Task: estimate the PBEsol ΔSCF on r2SCAN+rVV10 geometries result for a surface In atom (bonded to 5 O, and to Cl of the adsorbate; 1.6 Å below the adsorbate-free surface's top heavy atom) beside reacted HCl (split into Cl (on In) and H (on O)) on fluorinated bixbyite In₂O₃(111) surface (3.4 bridging F/nm²) (θ = 0.56 nm⁻²) (remark: its lab check passed, but had no case like this; its calibration, in a metal, may not carry over; other products may be lower).
Answer: EB(In 3d5/2) (adsorbate-free surface E_vac = 0, calibrated to one experimental line) 450.58 eV